## SnMgP (R-3m, rhombohedral), (10-11) surface plane, 7.6 Å film
DFT-r2SCAN results
average distance from each atom to its closest neighbor: 2.487 Å
film thickness measured between the outermost atomic centers: 6.797 Å
shortest interatomic contact: 2.457 Å

## Sn2Ni (Pnma, orthorhombic), (010) surface plane, 8.0 Å film
DFT-r2SCAN results
average distance from each atom to its closest neighbor: 2.538 Å
film thickness measured between the outermost atomic centers: 6.538 Å
shortest interatomic contact: 2.501 Å

## Sn2CdPbS4 (Pm, monoclinic), 2D sheet, 1 layer
r2SCAN+rVV10 results
average distance from each atom to its closest neighbor: 2.671 Å
z_max − z_min of the atomic positions: 8.257 Å

## Pb5S3Te2 (R-3m, rhombohedral), (010) surface plane, 8.7 Å film
DFT-r2SCAN results
average distance from each atom to its closest neighbor: 2.835 Å
film thickness measured between the outermost atomic centers: 7.222 Å
shortest interatomic contact: 2.735 Å

## PdIrSi2 (P2_1/m, monoclinic), (010) surface plane, 8.8 Å film
DFT-PBEsol results
average distance from each atom to its closest neighbor: 2.360 Å
film thickness measured between the outermost atomic centers: 6.848 Å
shortest interatomic contact: 2.307 Å

## Cd2BaCs2Te4 (C2/m, monoclinic), (010) surface plane, 7.1 Å film
DFT-r2SCAN results
average distance from each atom to its closest neighbor: 3.048 Å
film thickness measured between the outermost atomic centers: 5.000 Å
shortest interatomic contact: 2.618 Å

## In2CuAgS4 (I-42m, tetragonal), (100) surface plane, 8.5 Å film
DFT-r2SCAN results
average distance from each atom to its closest neighbor: 2.346 Å
film thickness measured between the outermost atomic centers: 8.997 Å
shortest interatomic contact: 2.225 Å

## ZrSc5P6 (C2/m, monoclinic), (010) surface plane, 16.7 Å film
DFT-r2SCAN results
average distance from each atom to its closest neighbor: 2.613 Å
film thickness measured between the outermost atomic centers: 15.16 Å
shortest interatomic contact: 2.518 Å

## silver antimony disulfide (Pnma, orthorhombic), (100) surface plane, 9.3 Å film
DFT-HSE06 results
average distance from each atom to its closest neighbor: 2.501 Å
film thickness measured between the outermost atomic centers: 7.682 Å
shortest interatomic contact: 2.399 Å

## Al2CaTe4 (I422, tetragonal), (100) surface plane, 8.0 Å film
DFT-HSE06 results
average distance from each atom to its closest neighbor: 2.715 Å
film thickness measured between the outermost atomic centers: 7.102 Å
shortest interatomic contact: 2.607 Å

## Sr2NiO3Cl (P4/nmm), (100) surface, 9.5 Å film
DFT-r2SCAN results
average distance from each atom to its closest neighbor: 2.230 Å
film thickness measured between the outermost atomic centers: 8.124 Å
shortest interatomic contact: 1.782 Å

## La2YRhPd2Sn3 (Amm2), (010) surface, 19.6 Å film
DFT-r2SCAN results
average distance from each atom to its closest neighbor: 2.856 Å
film thickness measured between the outermost atomic centers: 18.27 Å
shortest interatomic contact: 2.720 Å

## AlZnCuNi (F-43m, cubic), (110) surface plane, 8.2 Å film
DFT-r2SCAN results
average distance from each atom to its closest neighbor: 2.458 Å
film thickness measured between the outermost atomic centers: 6.314 Å
shortest interatomic contact: 2.408 Å

## Zr6B2CS3 (C2/m, monoclinic), (100) surface plane, 7.5 Å film
DFT-r2SCAN results
average distance from each atom to its closest neighbor: 2.391 Å
film thickness measured between the outermost atomic centers: 5.555 Å
shortest interatomic contact: 2.244 Å

## PtTaSe3Te (Cm, monoclinic), 2D sheet, 3 layers
r2SCAN+D3(BJ) results
average distance from each atom to its closest neighbor: 2.543 Å
z_max − z_min of the atomic positions: 16.14 Å
average layer-to-layer distance: 6.317 Å

## AlMn2 (I4/mmm, tetragonal), (110) surface plane, 9.7 Å film
DFT-r2SCAN results
average distance from each atom to its closest neighbor: 2.337 Å
film thickness measured between the outermost atomic centers: 8.303 Å
shortest interatomic contact: 2.210 Å

## TaWMoSi6 (I4mm), (110) surface, 9.1 Å film
DFT-r2SCAN results
average distance from each atom to its closest neighbor: 2.555 Å
film thickness measured between the outermost atomic centers: 6.971 Å
shortest interatomic contact: 2.487 Å

## BiAs3Se6 (P21/m), (010) surface, 3.8 Å film
DFT-PBEsol results
average distance from each atom to its closest neighbor: 2.441 Å
film thickness measured between the outermost atomic centers: 2.750 Å
shortest interatomic contact: 2.385 Å

## Fe2CuS3 (Pnma, orthorhombic), (010) surface plane, 4.8 Å film
DFT-r2SCAN results
average distance from each atom to its closest neighbor: 2.137 Å
film thickness measured between the outermost atomic centers: 3.987 Å
shortest interatomic contact: 2.093 Å

## Sn2Sc6Si (P-62m, hexagonal), (10-10) surface plane, 13.3 Å film
DFT-r2SCAN results
average distance from each atom to its closest neighbor: 2.871 Å
film thickness measured between the outermost atomic centers: 11.46 Å
shortest interatomic contact: 2.740 Å

## BiAgF4 (I4_1md, tetragonal), (100) surface plane, 11.5 Å film
DFT-PBEsol results
average distance from each atom to its closest neighbor: 2.205 Å
film thickness measured between the outermost atomic centers: 10.24 Å
shortest interatomic contact: 2.084 Å

## PdZrSb (Pnma, orthorhombic), (001) surface plane, 15.8 Å film
DFT-r2SCAN results
average distance from each atom to its closest neighbor: 2.739 Å
film thickness measured between the outermost atomic centers: 14.49 Å
shortest interatomic contact: 2.645 Å

## Tl3Sr, film, in (111) orientation,, about 8 Å thick, with Ba for the outermost Sr
DFT-PBEsol results
average distance from each atom to its closest neighbor: 3.351 Å
z_max − z_min of the atomic positions: 6.262 Å
dNN between a substituted site and the rest of the film: 3.472 Å

## AuBa2Si (R3m, rhombohedral), (11-20) surface plane, 4.4 Å film
DFT-r2SCAN results
average distance from each atom to its closest neighbor: 2.838 Å
film thickness measured between the outermost atomic centers: 2.496 Å
shortest interatomic contact: 2.456 Å

## silver monochloride (P4_2/mnm, tetragonal), (110) surface plane, 22.5 Å film
DFT-PBEsol results
average distance from each atom to its closest neighbor: 2.485 Å
film thickness measured between the outermost atomic centers: 18.81 Å
shortest interatomic contact: 2.364 Å

## Sr4SbBr5 (C2/m), (100) surface, 9.2 Å film
DFT-HSE06 results
average distance from each atom to its closest neighbor: 3.129 Å
film thickness measured between the outermost atomic centers: 6.440 Å
shortest interatomic contact: 3.078 Å

## ZnIr2V (P4/mmm, tetragonal), (110) surface plane, 3.9 Å film
DFT-r2SCAN results
average distance from each atom to its closest neighbor: 2.543 Å
film thickness measured between the outermost atomic centers: 2.077 Å
shortest interatomic contact: 2.477 Å

## Y2Ga2Se (R-3m), (11-20) surface, 4.1 Å film
DFT-r2SCAN results
average distance from each atom to its closest neighbor: 2.688 Å
film thickness measured between the outermost atomic centers: 2.313 Å
shortest interatomic contact: 2.514 Å

## antimony(III) selenide (P2_1/m, monoclinic), (010) surface plane, 6.0 Å film
DFT-HSE06 results
average distance from each atom to its closest neighbor: 2.506 Å
film thickness measured between the outermost atomic centers: 6.280 Å
shortest interatomic contact: 2.402 Å

## Al4CuPdY2 (Amm2, orthorhombic), (010) surface plane, 6.4 Å film
DFT-r2SCAN results
average distance from each atom to its closest neighbor: 2.639 Å
film thickness measured between the outermost atomic centers: 4.288 Å
shortest interatomic contact: 2.506 Å

## Au3SnBi3 (R-3), (10-11) surface, 13.6 Å film
DFT-PBEsol results
average distance from each atom to its closest neighbor: 2.809 Å
film thickness measured between the outermost atomic centers: 11.40 Å
shortest interatomic contact: 2.746 Å

## Ag5Se2S (Imm2, orthorhombic), (100) surface plane, 4.4 Å film
DFT-PBEsol results
average distance from each atom to its closest neighbor: 2.489 Å
film thickness measured between the outermost atomic centers: 3.134 Å
shortest interatomic contact: 2.452 Å